Simulation summary

Mg4HgSe5 in #166 was studied in GGA-PBEsol, where its heat of formation equals -1.0 eV per atom.
Within GGA-PBEsol, Li2CdGeSe2Te2 in #39 is found to have a heat of formation of -0.5 eV per atom.
Mn2CuC in #166 was studied in optB86b-vdW (remark: doubtful: it includes the strain energy of another functional's geometry), where its heat of formation equals 0.1 eV per atom.
Within r²SCAN, Ba2Pt4In3Ga in #115 is found to have a heat of formation of -0.8 eV per atom.